Simulation summary

cubic copper (Cu) (space group Fm-3m, #225), Cr substituting for Cu at the unstable stacking fault for 1/6[11-2] slip on (111)
functional: r2SCAN
magnetic moment of Cr (on the site nearest the fault plane): 3.44 μB
magnetic moment of Cr (far from the fault): 3.39 μB

Si (space group Fd-3m), interstitial Cr at the extrinsic stacking fault on (111), charge +1
functional: r2SCAN
magnetic moment of Cr (on the lowest site in or beside the fault): 3.52 μB
magnetic moment of Cr (far from the fault): 3.51 μB

W (space group Im-3m), Cr on W's site at the top of the slip by 1/2[1-11] on (110)
functional: r2SCAN
magnetic moment of Cr (on the site nearest the fault plane): 1.56 μB